DFT results

According to DFT (r2SCAN), In3PSb2 in P3m1, No. 156 has a cell length a of 4.483 Å and a length of lattice vector c of 22.05 Å.

At the hybrid DFT (HSE06) level, the (11-20) surface of CaAlSiH in P3m1 (6.2 Å film) shows a VBM depth below vacuum of 4.51 eV.

According to HSE12+SOC, Hg9Be2MgS6Te6 in Cm, No. 8 has a mixing energy relative to BeHg3S2Te2 and MgHg3S2Te2 in the R3m structure of -6.161 meV/atom.

At the DFT (LDA) level, the In_Ti defect in TiSi5C6 in R3, No. 146 (1 in 4) shows a net μ_spin per cell of 0.963 μ_B and a maximum site-projected spin moment of 0.190 μ_B.

According to r2SCAN+rVV10, the (0001) surface of Zr4Mg3 in P6_3/m, No. 176 (9.9 Å film) has a surface energy σ of 1.46 J m-2.

According to M06-SX, AlIn4PSb4 in I-4m2, No. 119 has a calculated band gap Eg of 0.70 eV.

According to DFT (r2SCAN), the V_Pt^{0} defect in AuPt in P4/nmm, No. 129 (36-atom cell) has an average outward relaxation of the first-neighbor shell around the defect of -0.056 Å and a maximum change in position of a host atom of 0.094 Å.

At the DFT (r2SCAN) level, the (11-20) surface of ordered Cd0.5Hg0.5Te in P3m1, No. 156 (4.6 Å film) shows a VBM depth below vacuum of 5.55 eV.